Crystal, Symmetry, Method, Remark, Mixing enthalpy with respect to Fm-3m AgBr and Fm-3m CsBr [meV per atom]
Cs3AgBr4, "Pm-3m, No. 221", r2SCAN+D3(BJ), doubtful: it includes the strain energy of another functional's geometry, 181.5
CsAgBr2, P4/mmm, DFT-LDA, doubtful: the cell and its end members may not have kept one structure, 327.3